First-principles data

Calculations on Ta substitution for Co at the Σ11 (113)[1-10] symmetric tilt GB in fluorite CoSi2 (solute swapped for a Co atom 1.3 Å from the plane of the boundary, one per 0.94 nm² of boundary area) with DFT-r2SCAN (remark: not checked against measurements) yield a segregation energy from its most stable form, off the lattice sites beside an empty Co site, in bulk CoSi2 (negative if bound) of -1.48 eV.